r2SCAN+rVV10 gives CsAgGa2Br8 (P-3) a conduction-band effective mass of 0.38 m_e. r2SCAN+rVV10 predicts that Ho(NO<sub>3</sub>)<sub>3</sub> (P2<sub>1</sub>/c, monoclinic) has a conduction-band effective mass of 4.00 m_e. r2SCAN+rVV10 predicts that PaIBr3 (C2/m) has a conduction-band effective mass of 13.00 m_e. DFT (r2SCAN) predicts that Zr<sub>2</sub>Ni<sub>2</sub>InSb (I-42d, tetragonal) has a conduction-band effective mass of 0.63 m_e. DFT (r2SCAN) gives CmBS<sub>3</sub> (Pna2<sub>1</sub>, orthorhombic) a conduction-band effective mass of 3.40 m_e. r2SCAN+rVV10 predicts that C<sub>15</sub>H<sub>9</sub>N<sub>3</sub>O<sub>2</sub> (P-1, triclinic) has a conduction-band effective mass of 4.70 m_e. HSE06 + spin-orbit coupling gives CuGeAsS (R3m, rhombohedral) a conduction-band effective mass of 0.10 m_e. DFT (r2SCAN) gives AgSO<sub>4</sub>·H<sub>2</sub>O (P-1, triclinic) a conduction-band effective mass of 27.00 m_e. r2SCAN+rVV10 predicts that PbGaBrCl<sub>4</sub> (C2/m, monoclinic) has a conduction-band effective mass of 0.77 m_e. r2SCAN+rVV10 predicts that phosphorus (P) (P-3m1, trigonal) has a conduction-band effective mass of 0.29 m_e. In experiments on P (black phosphorus, Cmce), the electron mass is 0.103 m_e (single crystal, cyclotron mass, field perpendicular to bc plane, 1.3-3.2 meV, cyclotron resonance). r2SCAN+rVV10 predicts that RbLiNpSe<sub>3</sub> (Cmcm, orthorhombic) has a conduction-band effective mass of 4.10 m_e. DFT (r2SCAN) predicts that zinc gallium selenide (ZnGa<sub>2</sub>Se<sub>4</sub>) (P-42m, tetragonal) has a conduction-band effective mass of 0.17 m_e. r2SCAN+rVV10 predicts that Li<sub>2</sub>SrThSe<sub>4</sub> (P2/m, monoclinic) has a conduction-band effective mass of 0.71 m_e. DFT (r2SCAN) gives K3NdV2O8 (P21/m) a conduction-band effective mass of 15.00 m_e. DFT (r2SCAN) predicts that Ca<sub>6</sub>Pb<sub>2</sub>NF (Fm-3m, cubic) has a conduction-band effective mass of 0.14 m_e. r2SCAN+rVV10 gives CsHICl (Pm, monoclinic) a conduction-band effective mass of 0.50 m_e.